Simulation summary

## Ge2BrCl3 in Pc
optB86b-vdW results
energy of formation: -0.86 eV per atom

## SrAlSnH in P3m1
r2SCAN+rVV10 results
energy of formation: -0.56 eV per atom

## CuLi3Cl4 in I4/mcm, #140
r2SCAN+rVV10 results
energy of formation: -1.71 eV per atom

## RhNiSc2 in Fm-3m, #225
DFT (PBE) results
energy of formation: -0.74 eV per atom